r2SCAN-D4//ωB97X-D3(BJ) run on gaseous ZrFCl2⁻, singlet, anion of: dichlorofluorozirconium (remark: a ground state's spin is unsure) finished: ΔE_elec(triplet − singlet) = -0.02 eV